Cs2TcBr6 (Fm-3m), (110) surface, 11.1 Å film
functional: r²SCAN
work function: 5.54 eV

V3B2 (P4/mbm, no. 127), substitutional tin impurity at the vanadium site (12-fold site), 1 in every 18 substituted
functional: r2SCAN+SOC
substitution energy: 2.71 eV